HSE06 + one-dimensional multiphonon theory run on ordered Hf0.5Zr0.5O2 [Pc], La substitutional on Hf (LaHf), total spin moment of 2 μB in the +1 charge state and 1 μB in the 0 charge state (remark: the same atoms are lower as another defect; the host also self-traps holes; from an extrapolated curve; such values missed their lab check badly, and real capture can be far faster) finished: direct nonradiative multiphonon hole capture cross section at T = 150 K, initial charge state 0 = 5.4e-15 cm²
DD-PBE0 on HSE06 geometries run on β-Ga2O3 [C2/m], Hf on Ga's site next to Zn on Ga's site, charge +1, spin 1/2, on the Ga site with 4 O at a mean 1.84 Å and the Ga site with 6 O at a mean 2.00 Å, about C1 symmetry, nucleus: Ga with 6 O at 1.92 to 2.06 Å, 2.02 Å from the atom with the most spin (remark: the sign means little, as η is near 1) finished: ⁶⁹Ga quadrupole coupling constant = 10.1 MHz
RPBE on r2SCAN geometries run on TaN [P-62m], Au on Ta's site, the lowest of the inequivalent sites (remark: not checked against measurements; may not be converged with the cell's size) finished: dissolution energy of Au with elemental bulk Au and Ta as reference states = 4.82 eV
HSE06-D3//r2SCAN+rVV10 run on iPrOH adsorbed on bare β-Si3N4(0001), not dissociated, surface concentration 0.67E14 cm-2 (remark: not checked against measurements; the surface is metastable, as it has a lower form; at best metastable, as a reacted form is lower in r2SCAN+rVV10) finished: Ead (negative values indicate attraction to the surface) = -0.88 eV
harmonic transition-state theory on r2SCAN+rVV10//rev-vdW-DF2 run on reaction AlCpI2* → AlCpI* + I* on Al-terminated NiAl(100) (remark: the same calculation in rev-vdW-DF2 missed its lab check on barriers) finished: log10 of the fraction of gas-phase collisions with the surface that lead to reaction at 300 °C = 0.0
HSE06-D3//r2SCAN+rVV10 run on N2O(ads) on freestanding ML-WSe2, not dissociated, surface concentration 0.66E14 cm-2 (remark: not checked against measurements) finished: Ead (negative values indicate attraction to the surface) = -0.23 eV
rev-vdW-DF2 run on bare Mo(110), band of the antisymmetric Mo-C stretch of C bonded to three Mo, O and W (the 2nd highest in wavenumber of 3 such; one mode per cell) at the reacting site after the step W(CO)6 → W(CO)5* + CO*, 1.1 nm² cell (remark: not checked against measurements; the product may have lower forms) finished: IIR per cell (E ⊥ surface) = 0.5 km/mol
CCSD(T)//ωB97X-D3(BJ) run on gaseous MgPhCl, name: chloro(phenyl)magnesium (remark: not checked against measurements) finished: first vertical ionization energy = 9.22 eV, adiabatic IE with rearrangement upon ionization = 8.30 eV, VEA = 0.17 eV, electron affinity (adiabatic) = 0.81 eV, anion VDE = 1.49 eV
r2SCAN molecular dynamics run on clean TiN(100) after substituting O for N at 8.4 nm⁻², recoil ejection of TiO from the surface, single trajectory, E_recoil = 10.32 eV, TiO with its bridging ligands kicked collectively along the outward normal, 2 Ti–N + 2 Ti–O + 4 O–Ti bonds to the surface, Ti depth 0.36 Å below the top atom, cell area 0.71 nm², 0 K finished: net spin moment inside the atomic spheres of the TiO at 9.54 fs = 0.83 μ_B, net spin moment inside the atomic spheres of the TiO at 20.12 fs = 1.20 μ_B, net spin moment inside the atomic spheres of the TiO at 31.69 fs = 1.34 μ_B, net spin moment inside the atomic spheres of the TiO at 44.69 fs = 1.19 μ_B, net spin moment inside the atomic spheres of the TiO at 62.43 fs = 1.34 μ_B, net spin moment inside the atomic spheres of the TiO at 82.05 fs = 1.60 μ_B
binary-encounter-Bethe (BEB) theory on Hartree-Fock orbitals with an ωB97M-V threshold run on gaseous SnCl3(O2CH), name: trichloro(formato)tin (remark: this method missed its lab check) finished: maximum total electron ionization cross section σ_max = 15.6 Å²
r2SCAN meta-GGA run on cubic Sc2O3 [Ia-3], La migration by the vacancy mechanism, path: the lowest for long-range travel, on Sc's site, paired with a vacancy of Sc, charge -3 (remark: a rival form or path lies close; not checked against measurements) finished: Em(ΔV/V0 = -1.5%, hydrostatic strain) = 2.671 eV, Em(ΔV/V0 = +1.5%, hydrostatic strain) = 2.803 eV, diffusion barrier with -2% equibiaxial strain applied in the (001) plane (most favourable orientation) = 2.677 eV, lowest migration barrier over all orientations with uniaxial stress along [110] giving -1% strain = 2.771 eV, lowest migration barrier over all orientations with uniaxial stress along [110] giving +1% strain = 2.716 eV
r2SCAN meta-GGA run on InGaZnO4 (R3m) with Nb on 4% of the Ga sites (4.9×10²⁰ cm⁻³), crystal with Ga and Zn in separate layers, periodic array of neutral dopants, at the undoped r2SCAN lattice, site symmetry m (remark: not checked against measurements) finished: Δc/c upon cell relaxation = 0.159 %, strain normal to the c axis if the cell were allowed to relax = 0.335 %, (Δa/a)/N_dopant = 5.64 Å3, computed shift in band-gap energy when only the dopants' lattice strain is included = -0.029 eV
HSE06 hybrid DFT run on wurtzite beryllia, O vacancy (VO), total spin moment of 0 μB in the -2 charge state and 1 μB in the -3 charge state (remark: a lower electronic state was found; one charge is never the lowest (negative U); one vibration describes it poorly; such values missed their lab check) finished: Huang–Rhys factor in charge state -2, starting from the geometry of charge state -3 = 27, effective phonon energy at charge -2, -2/-3 configuration coordinate = 77 meV, Huang–Rhys factor in charge state -3, starting from the geometry of charge state -2 = 22, effective phonon energy at charge -3, -2/-3 configuration coordinate = 52 meV, full width at half maximum of the emission band at 0 K for hole capture at charge -3 = 0.71 eV
LAK on r2SCAN geometries run on a-InGaZnO (In:Ga:Zn = 1:2:1), O atom (neighbours Ga at 1.80 Å (which has 4 O), Zn at 1.91 Å (4 O), Ga at 1.97 Å (4 O); 2.47 Å from the defect) at interstitial H (charge -1; as H on metal; nearest metals Ga at 1.6 Å, Zn at 2.1 Å, In at 2.8 Å, Zn at 3.0 Å and Zn at 3.2 Å) (remark: such values missed their lab check; a learned potential made the glass; usually not the lowest form at this charge) finished: ¹⁷O NMR quadrupolar coupling parameter C_Q = 4.85 MHz, EFG asymmetry parameter η = 0.46
PBEsol on HSE06 geometries run on tetragonal STO [I4/mcm], Hg substitutional on Ti (HgTi), charge -1, spin 1/2, about C1 symmetry, nucleus: Ti with 6 O at 1.87 to 2.08 Å, 3.93 Å from the atom with the most spin (remark: this charge is never the stable one; some of the distortion may be the host's own) finished: isotropic HFCC of titanium-47 = -5.77 MHz, ⁴⁷Ti anisotropic hyperfine coupling b (A∥ = a + 2b) = -1.56 MHz, ⁴⁷Ti QCC = -19.5 MHz, integrated spin magnetization in the atom's Voronoi volume = 0.015 electrons
rev-vdW-DF2 run on unpassivated (110) face of rutile-structured TiO2, ordered monolayer of the phosphonic acid C12H24F3O3P (R-PO(OH)2 → RPO3H* + H*, R = 12,12,12-trifluorododecyl, H* on a surface anion) (remark: not checked against measurements; sensitive to the slab's thickness; a small difference, which magnifies errors; at one density or more, protons moved, so the layer isn't quite the equation's product) finished: reaction energy ΔEr per molecule inserted into the monolayer (from 2.61 to 3.49 molecules/nm², negative if downhill) = -2.5 eV
PBEsol ΔSCF on r2SCAN+rVV10 geometries run on bare Ta(110), C atom (in C4O4W; bonded to O and W) of the adsorbed product of the step W(CO)5* → W(CO)4* + CO* (earlier: W(CO)6 dissociates at its bond to CO), coverage 0.81 per nm² (remark: its lab check passed, but had no case like this; the product may have lower forms) finished: C 1s core-level binding energy relative to EF (calibrated against one experimental peak) = 285.46 eV
PBEsol on HSE06 geometries run on m-hafnia, W–Sc complex (WHf–ScHf), charge +2, spin 1/2, about C1 symmetry, nucleus: Hf with 7 O at 2.04 to 2.25 Å, 2.25 Å from the atom with the most spin (remark: the isotropic part lacks core polarization) finished: isotropic hyperfine coupling constant of ¹⁷⁷Hf = -10.6 MHz, dipolar ¹⁷⁷Hf hyperfine coupling constant T (A∥ = a_iso + 2T) = -0.27 MHz
optB88-vdW//rev-vdW-DF2 run on NO(ads) on RuAl(110), mixed Al–Ru termination, surface cell area 1.01 nm² (remark: not checked against measurements) finished: mean adsorption energy per adsorbate at 13.8 per nm² (negative values mean binding) = -1.95 eV
rev-vdW-DF2 run on W_5 adsorbed on TMS-functionalized α-cristobalite SiO2(101) (2.4 O-TMS and 2.4 OH groups per nm²), best structure from the search, no reaction with the substrate (remark: the same calculation in r2SCAN+rVV10 missed its lab check; may include a change of the surface itself; an atom lies within the surface; rests on an intact structure that is metastable against reacting with the surface; a lower structure may have been missed) finished: −E_form per atom of the adsorbed cluster, relative to isolated adatoms (positive = stable) = 4.48 eV, energy cost of splitting off one atom as an isolated adatom = 6.17 eV, energy per atom above the bulk-metal reference = 3.77 eV, cohesive energy per atom of the adsorbed cluster, including its bonding to the surface, vs. free atoms (positive = bound) = 4.97 eV, energy required to break up into separate 3- and 2-atom clusters on the surface = 6.29 eV
r2SCAN+rVV10 run on silicon (110) passivated with hydrogen except at the sites involved, reaction SnH3* + H* → SnH2* + H2(g) (elimination from an adsorbed fragment; the group's H leaves with the other site's H) at two bonded surface atoms (Ge-SnH3 and Ge-H), 1.25 nm² supercell (remark: its k-points omit Γ, so the gap may be too wide) finished: computed E_LUMO − E_HOMO of the thin slab before the step (surface states counted) = 2.05 eV, computed E_gap (thin slab, incl. surface states, TS) = 1.51 eV
HSE06 hybrid DFT run on α-aluminum oxide, Mg–Mg complex (MgAl–MgAl), charge +1, spin 3/2, about C1 symmetry, nucleus: O with 4 Al at 1.87 to 2.14 Å, 2.46 Å from the atom with the most spin (remark: the ground state is unsure) finished: p-orbital spin population in the atom's PAW sphere = 0.191 electrons
DD-RSH-CAM run on ordered Ga0.75Al0.25P [P-43m], La substitutional on Al (LaAl), alloy with ordered site occupancies finished: most positive stable charge state = 1 e, lowest stable charge state = 0.00 e
LDA + Kubo-Greenwood on PBEsol geometries run on purple gold (AuAl2) [Fm-3m], antisite disorder, long-range order parameter S = 0.00, with 1 fully ordered and 0 fully disordered, static lattice, directionally averaged (remark: not checked against measurements; the lattice partly rebuilt itself on relaxing; a cell changed shape, which a film might not allow; not fully relaxed) finished: residual electrical resistivity = 76.5 micro-ohm cm